Simulation summary

Q: What does r2SCAN ΔSCF on r2SCAN+rVV10 geometries give for a B atom (bonded to 4 H, and to Si of the surface) of intact adsorbed BH3 on hydrogen-passivated Si(100)-2×1 surface with a single H on every dimer atom (surface coverage 0.85 nm⁻²) (remark: not checked against measurements)?
A: The core-level B 1s binding-energy shift (relative to B bonded to 3 H in gaseous BH3) is -4.85 eV, the initial-state part of the B 1s shift (relative to B bonded to 3 H in gaseous BH3) is -1.24 eV and the final-state (screening) part of the B 1s shift (relative to B bonded to 3 H in gaseous BH3) is -3.61 eV.

Task: estimate the B2GP-PLYP-D3(BJ)//ωB97X-D3(BJ) result for the gas-phase dissociative ionization e⁻ + ZrCl4(NCMe) → ZrCl3(NCMe) + Cl⁺ + 2 e⁻ (NCMe: acetonitrile) (remark: not checked against measurements).
Answer: thermochemical threshold energy at 0 K 17.63 eV

Task: estimate the DFT-r2SCAN result for grain boundary self-diffusion along the (10-12)[1-210] symmetric tilt boundary in hcp Ru (remark: this method missed its lab check).
Answer: formation energy of the Ru vacancy 1.60 eV and formation energy of the Ru self-interstitial 3.97 eV

Q: What does rev-vdW-DF2 give for an adatom of Ni on free-standing monolayer 2H-WS2 (remark: such values missed their lab check)?
A: The transition level above valence band (+1/0) is -0.26 eV, the transition level below conduction band (+1/0) is 2.13 eV and the transition level relative to the vacuum level (+1/0) is -6.19 eV.

Task: estimate the DFT-r2SCAN result for B segregated at the Σ5 (310)[001] symmetric tilt grain boundary in fcc Cu (segregation site: most compressed Cu, boundary area per solute atom = 0.81 nm²) (remark: this method missed its lab check).
Answer: segregation energy from an interstitial site in bulk Cu (negative if bound) -0.85 eV

Task: estimate the r2SCAN+rVV10 result for the etch step (*Ge)(*GeH)(*Si)Si(OH) + HF(g) + H2O(g) → (*Ge)(*GeH)SiF(OH) + *SiH + H2O(g) (HF breaking the Si-Si back bond, with H2O as the proton's relay) on OH/H-terminated Si$_{0.5}$Ge$_{0.5}$(100) (OH on Si and H on Ge in each dimer, alternating sides of the row) (reacting Si initially bonded to O (1.66 Å), Si (2.36 Å), Ge (2.40 Å) and Ge (2.47 Å), breaking the 2.36 Å bond, cell area 1.22 nm²) (remark: one random arrangement of the alloy).
Answer: zero-point correction to the co-adsorption energy of both molecules before reaction 0.21 eV

Task: estimate the LAK result for a Ru(0001)/a-SiO$_2$/Ru(0001) MIM stack with an additional O areal density of 1.1 nm⁻² (IF1) (remark: one small model of the interface; the same calculation in HSE06 failed its lab check on electron barriers).
Answer: hole barrier from the Fermi level to the oxide's VBM 3.46 eV

Task: estimate the DFT-r2SCAN result for off-center N_Ni paired with off-center O_Ni in nickel monoaluminide (Pm-3m) (CsCl-type, 108-site supercell, pair separation 2.65 Å, lattice-site separation 4.05 Å, 2 common host neighbors, N coordinated by 4 Al and 1 Ni, O by 4 Al and 1 Ni) (remark: not checked against measurements; may include binding to the vacancies beside the guests; the interaction reaches far, so further shells and periodic images may matter).
Answer: binding energy (positive if they attract) 0.527 eV